Computed values

Calculations on Si: the Si(001) surface with 2 As, 1 P and 1 H added, structure 9909cb with r2SCAN yield an energy from the start of -5.18 eV.